hydroxylated (101) surface of α-cristobalite SiO2, 4.9 OH nm⁻², all single silanols, reaction O-SiH2(NEt2)* + H2O → O-SiH2(OH)* + HNEt2 (co-reactant's ligand exchange; following O-H* + SiH2(NEt2)2 → O-SiH2(NEt2)* + HNEt2; the grafted Si is bonded to one O of the surface), 1.63 nm² cell / ωB97M-V//r²SCAN+rVV10 (remark: not checked against measurements) / adsorption energy before reaction (negative if bound): -0.64 eV / reaction energy (from the separated reactants to the separated products): -0.26 eV / reaction energy (from the separated reactants to the separated products, at the best site found): -0.47 eV / reaction energy (from the separated reactants to the adsorbed products, before desorption): -1.10 eV / desorption energy of the gaseous product: 0.85 eV